First-principles data

formula  symmetry  system  functional  result
Ca2YO3 (calcium yttrium oxide)  P-3m1, #164  -  HSE  elastic stiffness c33 242.0 GPa; elastic stiffness c44 92.83 GPa; polycrystalline Poisson's ratio ν (Hill average) 0.224; isotropic aggregate VP 7.502 km/s; polycrystalline shear wave velocity 4.477 km/s; Debye temperature derived from elastic moduli 616.6 K
Pt8Zr intermetallic  I4/mmm, #139  -  GGA-PBEsol  elastic stiffness c33 357.7 GPa; elastic stiffness c44 121.7 GPa; polycrystalline Poisson's ratio ν (Hill average) 0.340; isotropic aggregate VP 4.477 km/s; polycrystalline shear wave velocity 2.207 km/s; Debye temperature derived from elastic moduli 296.2 K
Cs2TeO3  P321, #150  -  GGA-PBEsol  elastic stiffness c33 30.59 GPa; elastic stiffness c44 5.13 GPa; polycrystalline Poisson's ratio ν (Hill average) 0.341; isotropic aggregate VP 2.515 km/s; polycrystalline shear wave velocity 1.234 km/s; Debye temperature derived from elastic moduli 139.5 K
Sr2AgAuBi2 intermetallic  P-4m2, #115  -  GGA-PBEsol  elastic stiffness c33 81.35 GPa; elastic stiffness c44 18.71 GPa; polycrystalline Poisson's ratio ν (Hill average) 0.309; isotropic aggregate VP 2.999 km/s; polycrystalline shear wave velocity 1.575 km/s; Debye temperature derived from elastic moduli 170.0 K
Ge3Se2Te  P3m1  -  rev-vdW-DF2  elastic stiffness c33 43.06 GPa; elastic stiffness c44 31.69 GPa; polycrystalline Poisson's ratio ν (Hill average) 0.227; isotropic aggregate VP 3.640 km/s; polycrystalline shear wave velocity 2.164 km/s; Debye temperature derived from elastic moduli 245.6 K
KIrSe2 (potassium iridium selenide)  P-3m1, #164  -  HSE  elastic stiffness c33 89.26 GPa; elastic stiffness c44 28.20 GPa; polycrystalline Poisson's ratio ν (Hill average) 0.260; isotropic aggregate VP 4.034 km/s; polycrystalline shear wave velocity 2.296 km/s; Debye temperature derived from elastic moduli 266.9 K
IrAgNi2Al4  I4mm  -  r²SCAN  elastic stiffness c33 199.6 GPa; elastic stiffness c44 103.3 GPa; polycrystalline Poisson's ratio ν (Hill average) 0.345; isotropic aggregate VP 5.458 km/s; polycrystalline shear wave velocity 2.658 km/s; Debye temperature derived from elastic moduli 374.9 K
Pb3Ge2Sn  I-4m2, #119  -  r²SCAN  elastic stiffness c33 54.69 GPa; elastic stiffness c44 21.69 GPa; isotropic aggregate VP 2.937 km/s
ZnAl2HfN4  I-42m  -  optPBE-vdW  elastic stiffness c33 253.7 GPa; elastic stiffness c44 95.86 GPa; polycrystalline Poisson's ratio ν (Hill average) 0.306; isotropic aggregate VP 6.635 km/s; polycrystalline shear wave velocity 3.505 km/s; Debye temperature derived from elastic moduli 507.1 K
Ca4Rh2Au2CN  I4/mmm, #139  on the lattice of Sr4Rh2Au2CN  GGA-PBEsol  elastic stiffness c33 279.3 GPa; elastic stiffness c44 15.63 GPa; polycrystalline Poisson's ratio ν (Hill average) 0.243; isotropic aggregate VP 3.777 km/s; polycrystalline shear wave velocity 2.201 km/s; Debye temperature derived from elastic moduli 260.8 K
VMnCo6 intermetallic  P-6m2, #187  -  r²SCAN  elastic stiffness c33 561.8 GPa; elastic stiffness c44 124.4 GPa; polycrystalline Poisson's ratio ν (Hill average) 0.276; isotropic aggregate VP 7.247 km/s; polycrystalline shear wave velocity 4.030 km/s; Debye temperature derived from elastic moduli 615.5 K
Ta2NbMo3  R-3m  on the lattice of Hf2NbMo3  GGA-PBEsol  elastic stiffness c33 276.7 GPa; elastic stiffness c44 58.10 GPa; polycrystalline Poisson's ratio ν (Hill average) 0.350; isotropic aggregate VP 4.865 km/s; polycrystalline shear wave velocity 2.334 km/s; Debye temperature derived from elastic moduli 298.4 K